Computed values

At the r²SCAN level, Al substituting for Ga in SrMgPd2Ga in I-4m2 (1/5 substitution) shows a substitutional energy of -0.07 eV.
According to GGA-PBEsol, Sc substituting for Mg (site 2 of 2) in clinoenstatite-type MgGeO3 (1/8 substitution) has a substitutional energy of -0.55 eV.
At the r2SCAN+rVV10 level, Zn substituting for Ag in TiAg2Al9 in P4/mmm (1/8 substitution) (remark: doubtful: it includes the strain energy of another functional's geometry) shows a substitutional energy of -0.31 eV.
At the SevenNet-l3i5+D3(BJ) (machine-learned potential) level, Ge substituting for P (site 2 of 2) in GaAl5P3Sb3 in Pmm2 (1/6 substitution) shows a substitutional energy of 1.29 eV.
At the GGA-PBEsol level, Li substituting for Cu in ScCu4Sn in F-43m (1/16 substitution) shows a substitutional energy of -0.07 eV.
At the optB88-vdW level, Re substituting for Mo in NbMoGe4 in C2/m (1/6 substitution) (remark: doubtful: it includes the strain energy of another functional's geometry) shows a substitutional energy of 0.67 eV.
According to HSE, C substituting for N (next to 1 Al and 3 Ga) in Ga3AlN4 in Pmm2 (1 in 16) (remark: doubtful: it includes the strain energy of another functional's geometry) has a substitutional energy of 4.15 eV.
According to r2SCAN+rVV10, Sn substituting for As (next to 1 Al, 1 Ga and 2 In) in InGaAlAs3 in C2 (1/18 substitution) (remark: doubtful: it includes the strain energy of another functional's geometry) has a substitutional energy of 1.93 eV.
According to DFT-LDA, Na substituting for Al in wurtzite AlN in P6_3mc (1/24 substitution) (remark: doubtful: it includes the strain energy of another functional's geometry) has a substitutional energy of 7.48 eV.
At the MACE-MPA-0 (machine-learned potential) level, Ni substituting for Si (next to 3 Hf and 6 Pt) in Hf3Pt4Si4 in C2/m (1/12 substitution) shows a substitutional energy of 0.58 eV.
At the DFT-LDA level, In substituting for Si in LaZnSi in P6_3/mmc (1/12 substitution) (remark: doubtful: it includes the strain energy of another functional's geometry) shows a substitutional energy of 0.92 eV.
According to r²SCAN, Al substituting for Fe in Cs4FeO3 in P-1 (1/4 substitution) has a substitutional energy of -2.22 eV.
At the SCAN level, Sn substituting for Sb in SrBeSbH in P3m1 (1 in 9) (remark: doubtful: it includes the strain energy of another functional's geometry) shows a substitutional energy of 1.66 eV.
According to r²SCAN, P substituting for S (site 3 of 5) in MgPb2Sn2S5 in R3m (1/15 substitution) has a substitutional energy of 1.69 eV.
According to GGA-PBEsol, Li substituting for Zn (next to 1 Rh, 9 Ti and 4 Zn) in Ti3RhZn2 in P4mm (1/8 substitution) has a substitutional energy of 1.22 eV.
At the r²SCAN level, Pb substituting for Sc in Li2YScSe4 in P2/m (1 in 4) shows a substitutional energy of 4.54 eV.
According to r²SCAN, Ag substituting for Ir in Ta2NbIr in P4_2/mmc (1/8 substitution) has a substitutional energy of 3.11 eV.
At the MS-PBEl level, Ga substituting for Al (next to 9 Al and 3 Cu) in CoCuAl4 in P3m1 (1 in 16) (remark: doubtful: it includes the strain energy of another functional's geometry) shows a substitutional energy of 0.06 eV.
According to r²SCAN, Ru substituting for Ir in IrGaAl4 in Fddd (1/4 substitution) has a substitutional energy of 1.34 eV.
According to r²SCAN, Te substituting for S in Y4SnN2S in P-6m2 (1/4 substitution) has a substitutional energy of 2.70 eV.
According to r²SCAN, I substituting for Te in ordered PbSe0.5Te0.5 in Pmmn (1/8 substitution) has a substitutional energy of 0.14 eV.
According to r²SCAN, Mg substituting for Ca in β-CaB2H8 in P4_2/m (1/4 substitution) has a substitutional energy of 2.13 eV.
At the PET-OMat-S (machine-learned potential) level, Nb substituting for Sc in MgSc2Si2 in P4/mbm (1/12 substitution) shows a substitutional energy of 0.84 eV.
According to r2SCAN+rVV10, Sb substituting for Mn in Y2ZnMnO6 in C2/m (1/4 substitution) has a substitutional energy of 2.75 eV.
At the optB88-vdW level, In substituting for Sn in Ni2SnAs in Pmmn (1/8 substitution) (remark: doubtful: it includes the strain energy of another functional's geometry) shows a substitutional energy of -0.15 eV.
At the DFT-LDA level, Y substituting for Cr in Cr in Im-3m (1 in 32) shows a substitutional energy of 3.47 eV.
According to r²SCAN, Mg substituting for Pb in PbSe2 in I4/mcm (1/8 substitution) (remark: doubtful: it includes the strain energy of another functional's geometry) has a substitutional energy of -0.84 eV.
At the DFT-LDA level, In substituting for Si in YCuSi in P4/nmm (1 in 8) (remark: doubtful: it includes the strain energy of another functional's geometry) shows a substitutional energy of 1.02 eV.
According to GGA-PBEsol, Co substituting for Ni in Ba6NiCu in P-31c (1/4 substitution) has a substitutional energy of 0.83 eV.
At the HSE level, Ni substituting for W (site 2 of 2) in monoclinic WO3 in P2_1/c (1/8 substitution) (remark: doubtful: the cell isn't fully relaxed) shows a substitutional energy of 10.70 eV.
According to r2SCAN+rVV10, Al substituting for Zn (site 3 of 4) in Cd3Zn4O7 in Cm (1/12 substitution) has a substitutional energy of -3.49 eV.
At the r²SCAN level, N substituting for O (site 1 of 2) in Mn2InTaO6 in R3 (1/24 substitution) shows a substitutional energy of 3.47 eV.